NbMoCN in P3m1, #156 / AM05 / calculated band gap: 0.0 eV